Q: What does PBEsol give for MoHf2SiC4 (P3m1) ([1-100] axis strained uniaxially by +2.25%) (remark: doubtful: the cells may differ in a second way, such as a distortion that only some of them made, so their differences needn't come from the stated change)?
A: The E(ε) − E(0) is 3.649 meV per atom.

Task: estimate the WC result for Mg3ZnO4 (Pm-3m) (-4.5% uniaxial strain along [111]).
Answer: E(ε) − E(0) 18.60 meV per atom and uniaxial stress σ (positive in tension) -13.38 GPa

Task: estimate the GFN1-xTB (tight binding) result for Al2GaP3 (I-4m2) ((001) plane strained biaxially by -2%).
Answer: E(ε) − E(0) 5.811 meV per atom and average in-plane stress (σxx + σyy)/2 (tensile > 0) -2.210 GPa

Task: estimate the LDA result for BiLi2RbBr3Cl3 (P1) ((100) biaxial strain, ε∥ = +1%, ε⊥ = 0).
Answer: E(ε) − E(0) 0.703 meV per atom and average in-plane stress (σxx + σyy)/2 (tensile > 0) 0.365 GPa

Q: What does PET-OMat-S (machine-learned potential) give for CdCa4SrSe6 (C2/m) ((010) plane strained biaxially by -3.6%)?
A: The E(ε) − E(0) is 21.67 meV per atom and the average in-plane stress (σxx + σyy)/2 (tensile > 0) is -3.716 GPa.

Q: What does optB88-vdW give for Si2GeSn (Fmm2) (+0.5% uniaxial strain along [001])?
A: The E(ε) − E(0) is 0.158 meV per atom and the uniaxial stress σ (positive in tension) is 0.407 GPa.

Task: estimate the PET-OMat-S (machine-learned potential) result for Rb2TlI3 (Immm) (-1.5% biaxial strain in the (001) plane).
Answer: E(ε) − E(0) 1.277 meV per atom and average in-plane stress (σxx + σyy)/2 (tensile > 0) -0.280 GPa

Task: estimate the r²SCAN result for AlGa2P2As (P3m1) ((0001) biaxial strain, ε∥ = +3.6%, ε⊥ = 0).
Answer: E(ε) − E(0) 32.34 meV per atom and average in-plane stress (σxx + σyy)/2 (tensile > 0) 6.382 GPa

Q: What does PBEsol give for Hg2Zn3CdS5Se (Cm) ((001) plane strained biaxially by +1.2%)?
A: The E(ε) − E(0) is 2.231 meV per atom and the average in-plane stress (σxx + σyy)/2 (tensile > 0) is 1.322 GPa.

Q: What does SevenNet-0 (machine-learned potential) give for Ni2Nb (Cmcm) ((001) plane strained biaxially by -0.8%)?
A: The E(ε) − E(0) is 1.616 meV per atom and the average in-plane stress (σxx + σyy)/2 (tensile > 0) is -2.549 GPa.

Q: What does r²SCAN give for CaRbH2F (P4/mmm) ([100] axis strained uniaxially by +1.6%)?
A: The E(ε) − E(0) is 0.764 meV per atom and the uniaxial stress σ (positive in tension) is 0.833 GPa.

Q: What does PBEsol give for SC16 GaAs (Pa-3) ((111) plane strained biaxially by +2.25%)?
A: The E(ε) − E(0) is 8.823 meV per atom and the average in-plane stress (σxx + σyy)/2 (tensile > 0) is 2.951 GPa.

Task: estimate the r²SCAN result for MgCdGe2P3As (P1) (+3% uniaxial strain along [010]).
Answer: E(ε) − E(0) 4.559 meV per atom and uniaxial stress σ (positive in tension) 2.187 GPa

Task: estimate the PBEsol+D3 result for Zn3SSe2 (I-4m2) ((001) plane strained biaxially by +1.6%).
Answer: E(ε) − E(0) 2.387 meV per atom and average in-plane stress (σxx + σyy)/2 (tensile > 0) 1.266 GPa

Task: estimate the MACE-MPA-0 (machine-learned potential) result for CrB4 (Immm) (+0.8% uniaxial strain along [100]).
Answer: E(ε) − E(0) 0.626 meV per atom and uniaxial stress σ (positive in tension) 3.343 GPa

Q: What does rSCAN give for Rb2SeBr4 (I4/mmm) (+2% biaxial strain in the (110) plane)?
A: The E(ε) − E(0) is 1.523 meV per atom and the average in-plane stress (σxx + σyy)/2 (tensile > 0) is 0.338 GPa.

Task: estimate the HISS result for CuAg2AsTe4 (I-4) ((110) plane strained biaxially by -1%).
Answer: E(ε) − E(0) 1.413 meV per atom and average in-plane stress (σxx + σyy)/2 (tensile > 0) -0.763 GPa

Q: What does PBEsol+D3 give for CdI2-type SiS2 ([11-20] axis strained uniaxially by +2.25%)?
A: The E(ε) − E(0) is 4.887 meV per atom and the uniaxial stress σ (positive in tension) is 4.131 GPa.

Q: What does PET-MAD-S 1.6 (machine-learned potential) give for ordered Sc0.25In0.25Al0.5N (P-4m2) ((100) plane strained biaxially by -2.4%)?
A: The E(ε) − E(0) is 16.14 meV per atom and the average in-plane stress (σxx + σyy)/2 (tensile > 0) is -8.635 GPa.

Q: What does SG4 give for beta-PbO2 (P4_2/mnm) ((110) biaxial strain, ε∥ = +1.5%, ε⊥ = 0)?
A: The E(ε) − E(0) is 6.592 meV per atom and the average in-plane stress (σxx + σyy)/2 (tensile > 0) is 5.178 GPa.

Task: estimate the MACE-MPA-0 (machine-learned potential) result for Cd2YSbO6 (R3) (under +1.5% shear between [0001] and [11-20]).
Answer: E(ε) − E(0) 0.596 meV per atom and τ_shear 0.934 GPa

Task: estimate the PBEsol result for SnGe5S2Te4 (Cm) ([100] axis strained uniaxially by -1%).
Answer: E(ε) − E(0) 0.525 meV per atom and uniaxial stress σ (positive in tension) -0.741 GPa

Q: What does MACE-MPA-0 (machine-learned potential) give for TiS (P-6m2) (under +1.5% shear between [1-100] and [0001])?
A: The E(ε) − E(0) is 1.133 meV per atom and the τ_shear is 1.616 GPa.

Q: What does HSE06 give for FeVF6 (R-3) ((0001) plane strained biaxially by +2%) (remark: doubtful: the cell's symmetry or starting geometry may have kept it from a lower structure)?
A: The E(ε) − E(0) is 6.679 meV per atom and the average in-plane stress (σxx + σyy)/2 (tensile > 0) is -1.661 GPa.

Task: estimate the PBEsol result for SrLaAuSTe2 (Cmcm) (-0.8% biaxial strain in the (001) plane).
Answer: E(ε) − E(0) 1.105 meV per atom and average in-plane stress (σxx + σyy)/2 (tensile > 0) -0.804 GPa

Task: estimate the r²SCAN result for CdBeGe2As4 (I-4) ([001] axis strained uniaxially by +1%).
Answer: E(ε) − E(0) 0.561 meV per atom and uniaxial stress σ (positive in tension) 0.797 GPa

Task: estimate the LDA result for ordered Hg0.2Cd0.8Se0.2Te0.8 (R3m) ((0001) plane strained biaxially by +1.5%).
Answer: E(ε) − E(0) 3.534 meV per atom and average in-plane stress (σxx + σyy)/2 (tensile > 0) 1.156 GPa

Task: estimate the HSE06 result for ordered Cd0.75Hg0.25SbAs (R3m) ((0001) plane strained biaxially by +3%) (remark: doubtful).
Answer: E(ε) − E(0) 9.798 meV per atom

Q: What does Stillinger-Weber (force field) give for zinc-blende HgSe (F-43m) (-3% biaxial strain in the (111) plane)?
A: The E(ε) − E(0) is 14.18 meV per atom and the average in-plane stress (σxx + σyy)/2 (tensile > 0) is -2.756 GPa.

Task: estimate the PBEsol result for wurtzite ZnTe ((0001) plane strained biaxially by -1.2%).
Answer: E(ε) − E(0) 3.437 meV per atom and average in-plane stress (σxx + σyy)/2 (tensile > 0) -1.347 GPa

Task: estimate the rigid-ion Morse (force field) result for SrSiO3 (Pm-3m) (+3% uniaxial strain along [110]).
Answer: E(ε) − E(0) 5.961 meV per atom and uniaxial stress σ (positive in tension) 5.957 GPa

Task: estimate the SevenNet-0+D3(BJ) (machine-learned potential) result for BiTeF (P3m1) (+1.6% uniaxial deformation along [11-20], cell otherwise fixed) (remark: doubtful: it relaxed to a cell whose proportions differ from the given one's by over 8%).
Answer: E(ε) − E(0) 1.607 meV per atom and uniaxial stress σ (positive in tension) 1.295 GPa